DFT results

* pristine (100) surface of TiN, tris(methylcyclopentadienyl)yttrium adsorbed, in-plane cell area 1.16 nm²: transition-state theory on optB88-vdW//r2SCAN+rVV10 (remark: not checked against measurements) Arrhenius desorption activation energy of the intact molecule at 250 °C 1.08 eV, log10(k_des/s⁻¹) for molecular desorption at 150 °C 5.1, log10(k_des/s⁻¹) for molecular desorption at 250 °C 7.6, log10(k_des/s⁻¹) for molecular desorption at 350 °C 9.2, log10(k_des/s⁻¹) for molecular desorption at 450 °C 10.4
* amorphous SiO2 with 4.1 F per nm², reaction Ru(PhEt)(Et-chd) → Ru(PhEt)* + Et-chd (Ru(PhEt)(Et-chd) = (1-ethyl-1,4-cyclohexadiene)(ethylbenzene)ruthenium), 1.45 nm² cell, gas at 10 Pa: transition-state theory on rev-vdW-DF2//r2SCAN+rVV10 (remark: this method missed its lab check on sticking probabilities; a higher saddle may lie on the way; a lower path may exist; a structure isn't fully relaxed; an unconfirmed saddle; an upper limit; crowded by its periodic images; one patch of a glass that a learned potential made; the slab has a lower form) lg(r_net / s⁻¹) per site, competing pathways excluded, T = 150 °C -29.8, lg(r_net / s⁻¹) per site, competing pathways excluded, T = 250 °C -23.1, lg(r_net / s⁻¹) per site, competing pathways excluded, T = 350 °C -18.5, lg(r_net / s⁻¹) per site, competing pathways excluded, T = 450 °C -15.2
* a-HfO2 (6.7 OH/nm²), reaction Hf(NEtMe)4 → HfC12H32N4(H)* (in which the surface's O-H bond parts, with what it took from the surface in brackets; Hf(NEtMe)4 = tetrakis(ethylmethylamido)hafnium) at a full inhibitor layer of bis(dimethylamino)dimethylsilane (bound by SiMe2(NMe2)2 + H* → SiC4H12N* + C2H7N; 1.7 per nm²), in-plane cell area 1.19 nm²: ωB97M-V//r2SCAN+rVV10 (remark: not checked against measurements; one patch of a glass that a learned potential made) transition-state level, with the zero of energy at the separated reactants -0.64 eV, shift of the transition-state energy by the inhibitor, inhibited less uninhibited surface, each at its best site 1.01 eV
* bare W(110) surface, H2O adsorbed on a full inhibitor layer of HCOOH (bound by HCOOH → CHO2* + ½ H2; 7.4 per nm²), surface cell area 1.48 nm², p = 10 Pa: transition-state theory on rev-vdW-DF2//r2SCAN+rVV10 (remark: r2SCAN+rVV10 missed its lab check on layers' densities and losses) common logarithm of the fraction of sites occupied by the intact molecule at equilibrium at 250 °C, disregarding reactions -6.8
* H/Si(110) (1 H on each first-layer Si), reaction Si-H* + Hf(NEtMe)4 → Si-NEtMe* + HfH(NEtMe)3 (Hf(NEtMe)4 = tetrakis(ethylmethylamido)hafnium), surface cell area 1.25 nm², p = 10 Pa: transition-state theory on optB88-vdW//r2SCAN+rVV10 (remark: r2SCAN+rVV10 missed its lab check on sticking probabilities; crowded by its periodic images; from a constrained structure, not a true saddle; with estimated vibrations) decadic logarithm of the rate coefficient in s⁻¹ for reaction out of the adsorbed state at 250 °C -2.3
* bare Ru(0001) surface, reaction HfCl4 → HfCl3* + Cl* at a full inhibitor layer of butylsilane (bound by SiH3(nBu) → SiC4H10* + H2; 6.3 per nm²), less one molecule per cell,, in-plane cell area 1.57 nm²: optB88-vdW//r2SCAN+rVV10 (remark: not checked against measurements; the inhibitors move aside, over an unknown barrier; the reference layer relaxed to a lower form) final-state energy with products adsorbed, relative to reactants at infinite separation 1.13 eV
* β-Si3N4(0001) with 6.0 OH and 6.0 NH per nm², carrying the product of O-H* + Mo(NMe2)4 → O-Mo(NMe2)3* + HNMe2, reaction Mo(NMe2)3* + H2 → MoH(NMe2)2* + HNMe2, in-plane cell area 1.50 nm²: r2SCAN+rVV10 (remark: the precursor's own reaction is doubtful; the slab has a lower form) H–N separation at the saddle point for the bond that forms 1.33 Å, Mo–H separation at the saddle point for the bond that forms 1.85 Å, H-H separation in the transition state, bond broken in the reaction 1.05 Å, d_TS(Mo–N) of the bond cleaved in the reaction 2.13 Å, TS imaginary frequency (lower bound) 1057 1/cm, zero-point correction to the TS energy referenced to the separated reactants 0.13 eV
* bare Cu(111), reaction [C6H6N]* + RuCpEt(CO)2 → Et* + [C6H6N]Ru(C5H5)(CO)2 (RuCpEt(CO)2 = dicarbonyl(cyclopentadienyl)(ethyl)ruthenium) at a full inhibitor layer of aniline (bound by aniline → C6H6N* + ½ H2; 5.4 per nm²), less one molecule per cell,, 1.48 nm² cell: rev-vdW-DF2//r2SCAN+rVV10 (remark: not checked against measurements; a lower path may exist; a surface atom is drawn up, over an unknown barrier; from a constrained structure, not a true saddle) transition-state level, with the zero of energy at the separated reactants 3.54 eV, ΔE‡ (from the adsorbed state) 4.06 eV